{"compound": "pristine Cu(100)", "system": "surface Cu atom (bonded to 8 Cu, and to O of the adsorbate; 0.1 Å above the adsorbate-free surface's top heavy atom) beside intact adsorbed HCOOH, coverage 0.99 × 10¹⁴ cm⁻²", "method": "RPBE ΔSCF on r2SCAN+rVV10 geometries", "Cu 2p3/2 core-level binding energy relative to EF (calibrated against one experimental peak) [eV]": 932.39, "copper 2p3/2 core-electron binding energy shift (ΔCEBE) from the same level in the substrate [eV]": -0.42}